r²SCAN predicts that potassium octahydridotriborate (Cmcm, No. 63) has a computed widest gap near the Fermi level of 6.215 eV and a computed gap between filled and empty levels of 6.215 eV.
rMS-RPBEl gives neutral F_i in LiYB4H16 (P-42m, No. 111) (44-atom simulation cell) a net spin moment of the cell of 0.998 μB and a largest spin moment on one atom of 0.051 μB.
PBEsol gives the (110) surface of RhPd4Ni4 (I4/mmm) (16.8 Å film) a work function of 5.06 eV.
r2SCAN+D3(BJ) predicts that PbZnSeTe (P3m1, No. 156) has a mean electron effective mass of 0.14 m_e.
r²SCAN predicts that the (001) surface of Ti3Ni2Si4 (C2/m, No. 12) (slab thickness = 20.4 Å) has a surface energy of 1.68 J/m2.
HSE06 gives Cd3MnS2Se2 (C2/m, No. 12) a largest spin moment on one atom of 4.476 μB.
PBEsol gives the (001) surface of CrCo (Pmma, No. 51) (slab thickness = 17.2 Å) a work function of 4.35 eV.
rMS-RPBEl gives Ag_Mg (next to 2 Al, 2 In and 8 Mg) in ordered Mg3In0.5Al0.5 (P4/mmm, No. 123) (doped with 4.17% silver) a density of states within about 0.4 eV of the Fermi level of 0.397 states/eV per atom.
PBEsol gives MnNi2O4 (Fd-3m, No. 227) (remark: doubtful: two programs disagree under PBEsol) a formation energy of -1.05 eV/atom.
HSE06 predicts that Cu2C3S3 (P-1, No. 2) has a density of states within about 0.4 eV of the Fermi level of 0.130 states/eV per atom.
PET-OMAD-S (machine-learned potential) predicts that YSc2Hf3C5N (P1, No. 1) has a formation energy of -0.86 eV/atom.
r²SCAN gives Al substituting for Si (site 1 of 6) in SnSi6C4Ge3 (P1) (1 in 18) a substitution energy of -1.84 eV.
LDA predicts that a neutral Ti vacancy in ZrTiCu2Si4 (P4mm) (32-atom cell, from the pure elements) (remark: doubtful: it includes the strain energy of another functional's geometry) has a formation energy of 3.99 eV.
HSE06 gives BaCaAg2S2F2 (P4mm, No. 99) a computed band gap of 2.32 eV.
HSE06 gives Pd8TeS (P-4) a formation energy of -0.37 eV/atom.
r²SCAN predicts that Hf substituting for Ba in BaAu3Si (C2/m) (1 in 6) has a substitution energy of 2.41 eV.